Computed values

DFT-LDA gives ZnGaAlS2O2 (C2) (-2% biaxial strain in the (001) plane) an energy relative to the unstrained structure of 7.559 meV/atom and a mean in-plane normal stress in the tension-positive convention of -3.928 GPa.